* SrPbZrVO6 (F-43m, #216): vdW-DF-C09 (remark: doubtful: it includes the strain energy of another functional's geometry) formation energy per atom -2.93 eV per atom
* C2H6Hg (P2_1/c, #14): rVV10 CBM effective mass 0.79 mₑ
* LiNaBi2Te4 (P2/m, #10): GGA-PBEsol avg. NN distance at the Te site (6 neighbors) 3.120 Å
* Li2CuIn (F-43m, #216): LDA computed E_g 0.00 eV
* Au2CoSn (P4/mmm, #123): HSEsol computed E_g 0.00 eV
* SrCd5Bi4 (P-3m1, #164), -0.5% uniaxial strain parallel to [11-20]: GGA-PBEsol volume 30.0 Å³/atom
* Pb4GaTaO8 (Cmmm, #65), pressure: 6 GPa: GGA-PBEsol CBM effective mass 0.32 mₑ
* SnGe3O8 (C2/m, #12), +1% uniaxial strain parallel to [100]: GGA-PBEsol computed E_g^dir 1.186 eV